- Y2Si3O3N4 in P-42_1m: PBEsol, at the ground state's structure predicted Ce³⁺ 5d level position below the host CBM 0.43 eV
- Cs2NaGdBr6 in Fm-3m: r²SCAN+U, at the ground state's structure predicted Ce³⁺ 5d level position below the host CBM 0.78 eV
- BaLa2ZnO5 in I4/mcm: r²SCAN+U, at the ground state's structure predicted Ce³⁺ 5d level position below the host CBM 0.12 eV
- SrYF5 in C2/c: PBEsol, at the ground state's structure predicted Ce³⁺ 5d level position below the host CBM 1.23 eV
- LuAlO3 in Pnma: r²SCAN+U, at the ground state's structure predicted Ce³⁺ 5d level position below the host CBM 0.93 eV
- sodium lutetium sulfide (NaLuS2) in R-3m: PBEsol, at the ground state's structure predicted Ce³⁺ 5d level position below the host CBM 0.35 eV
- LaZn2PN4 in I-42m: PBEsol, at the ground state's structure predicted Ce³⁺ 5d level position below the host CBM -0.27 eV
- olivine-type NaGdGeO4: PBEsol, at the ground state's structure predicted Ce³⁺ 5d level position below the host CBM -0.24 eV
- LuYO3 in Pnma: r²SCAN+U, at the ground state's structure predicted Ce³⁺ 5d level position below the host CBM 0.70 eV
- α-Y2Si2O7 in P-1: r²SCAN+U, at the ground state's structure predicted Ce³⁺ 5d level position below the host CBM 0.68 eV
- lanthanum copper oxysulfide (LaCuOS) in P4/nmm: r²SCAN+U, at the ground state's structure predicted Ce³⁺ 5d level position below the host CBM -0.12 eV
- LaMgAl3O7 in Cmm2: r²SCAN+U, at the ground state's structure predicted Ce³⁺ 5d level position below the host CBM 0.31 eV
- Lu2Si2O7 in C2/m: r²SCAN+U, at the ground state's structure predicted Ce³⁺ 5d level position below the host CBM 0.56 eV
- tristrontium aluminate (Sr3Al2O6) in I4/mmm: r²SCAN+U, at the ground state's structure predicted Ce³⁺ 5d level position below the host CBM 0.54 eV
- lanthanum oxysulphate (La2O2(SO4)) in C2/c: PBEsol, at the ground state's structure predicted Ce³⁺ 5d level position below the host CBM 0.86 eV
- Lu4Hf3O12 in P-1, site: Lu3: PBEsol, at the ground state's structure predicted Ce³⁺ 5d level position below the host CBM 0.65 eV
- tetragonal yttrium oxide fluoride: PBEsol, at the ground state's structure predicted Ce³⁺ 5d level position below the host CBM 0.77 eV
- Ca3PI3 in I4_132: PBEsol, at the ground state's structure predicted Ce³⁺ 5d level position below the host CBM 0.62 eV
- barium silicofluoride (BaSiF6) in R-3m: r²SCAN+U, at the ground state's structure predicted Ce³⁺ 5d level position below the host CBM 2.73 eV
- Gd(OH)S in Pnma: r²SCAN+U, at the ground state's structure predicted Ce³⁺ 5d level position below the host CBM -0.29 eV
- gadolinium fluoride sulfate (Gd(SO4)F) in P2_1/c: PBEsol, at the ground state's structure predicted Ce³⁺ 5d level position below the host CBM 1.21 eV
- SrGaAlS4 in Fddd: r²SCAN+U, at the ground state's structure predicted Ce³⁺ 5d level position below the host CBM 1.17 eV
- Ba2Zn2(AsO4)2(TeO3) in P2_1/c: r²SCAN+U, at the ground state's structure predicted Ce³⁺ 5d level position below the host CBM 0.32 eV
- GAG garnet: r²SCAN+U, at the ground state's structure predicted Ce³⁺ 5d level position below the host CBM 0.35 eV